DFT results

Calculations on one K atom on free-standing monolayer 1H-WS2 with one S vacancy in the upper face (where it lands from above, in a periodic sheet of 80 atoms) with HSE06+rVV10 on r2SCAN+rVV10 geometries yield a HOMO energy relative to the vacuum level on the atom's side of -4.51 eV and a LUMO energy relative to the vacuum level on the atom's side of -3.46 eV.